{"formula": "wurtzite Al0.67Sc0.33N(0001) capacitor with short-circuited Al(111) electrodes", "case": "16 cation monolayers, alloy ordered with zigzag chains of the minor cation, misfit taken up by straining the fcc Al, atomically abrupt interfaces, no domain walls, numbering starts at the interface with negative polarization charge", "xc": "r2SCAN+rVV10", "remark": "not checked against measurements; an electrode reconstructed", "cation–anion polar displacement along the film normal in cation plane 7 [Å]": 0.51, "cation–anion polar displacement along the film normal in cation plane 8 [Å]": 0.51, "cation–anion polar displacement along the film normal in cation plane 9 [Å]": 0.51, "cation–anion polar displacement along the film normal in cation plane 10 [Å]": 0.51, "cation–anion polar displacement along the film normal in cation plane 11 [Å]": 0.51, "cation–anion polar displacement along the film normal in cation plane 12 [Å]": 0.51}